WO3 [Pm-3m] by DFT (PBEsol) => shear modulus (Hill average) 130.7 GPa, Young's modulus (Hill average) 333.2 GPa, elastic constant C11 648.6 GPa, elastic constant C12 45.90 GPa, elastic constant C44 68.80 GPa
trigonal NaLiV2O4 [P-3m1, No. 164], lattice parameters set to NaLiNb2O4 values by PET-MAD-S 1.6 (machine-learned potential) => shear modulus (Hill average) 75.87 GPa, Young's modulus (Hill average) 172.1 GPa, elastic constant C11 231.2 GPa, elastic constant C12 52.59 GPa, elastic constant C13 -18.76 GPa, elastic constant C33 221.5 GPa
tetragonal Fe3Co2Mn [P4/mmm, No. 123] by PET-OMat-S (machine-learned potential) => shear modulus (Hill average) 86.02 GPa, Young's modulus (Hill average) 224.6 GPa, elastic constant C11 265.0 GPa, elastic constant C12 164.9 GPa, elastic constant C13 153.4 GPa, elastic constant C33 261.2 GPa
monoclinic ordered SnS1.25Se0.75 [Cm, No. 8] by MACE-MPA-0+D3(BJ) (machine-learned potential) => shear modulus (Hill average) 23.03 GPa, Young's modulus (Hill average) 57.06 GPa, Poisson's ratio (Hill average) 0.239
trigonal CdZn2Se3 [P3m1, No. 156] by DFT-LDA => shear modulus (Hill average) 24.58 GPa, Young's modulus (Hill average) 65.48 GPa, elastic constant C11 101.4 GPa, elastic constant C12 46.23 GPa, elastic constant C13 42.90 GPa
hexagonal scandium nitride (ScN) [P63mc, No. 186], lattice parameters set to InN values by DFT (PBE) => shear modulus (Hill average) 50.94 GPa, Young's modulus (Hill average) 126.8 GPa, elastic constant C11 162.8 GPa, elastic constant C12 60.36 GPa, elastic constant C13 50.15 GPa
hexagonal Li3Sb [P63/mmc] by DFT (PBEsol) => shear modulus (Hill average) 24.99 GPa, Young's modulus (Hill average) 58.71 GPa, elastic constant C11 77.00 GPa, elastic constant C12 16.47 GPa, elastic constant C13 2.06 GPa
cubic Ni2ZnSi [Fm-3m, No. 225] by PET-OMat-S (machine-learned potential) => shear modulus (Hill average) 42.25 GPa, Young's modulus (Hill average) 117.1 GPa, elastic constant C11 194.0 GPa, elastic constant C12 159.0 GPa, elastic constant C44 75.22 GPa, Poisson's ratio (Hill average) 0.386